Calculated properties

When SmAg2Ge2 in I4/mmm, No. 139 is calculated with DFT-PBEsol, the volume is 20 Å³/atom.